Computed values

| Formula | Space group | Functional | Remark | b [angstrom] |
|---|---|---|---|---|
| Pd2Se3S | Pc | rev-vdW-DF2 | doubtful | 7.385 |